Simulation summary

r2SCAN+rVV10//rev-vdW-DF2 gives the reaction H2O* + O* → 2 OH* on Ru(0001) precovered with 11.8 O per nm² (periodic surface cell of 1.02 square nanometres) (remark: not checked against measurements; the layer rearranges into a higher form than its reference, and a lower one may exist) a reaction energy relative to isolated adsorbed species, without coadsorbate interactions of 0.25 eV.
optB88-vdW//r2SCAN+rVV10 predicts that the reaction AlMe3 → C3H8Al* + H* (by C-H scission; AlMe3 = trimethylaluminium) on clean Mo(110) (1.12 nm² periodic slab model) (remark: not checked against measurements) has a reaction energy before product desorption, relative to the separated reactants, with the surface annealed of -2.61 eV.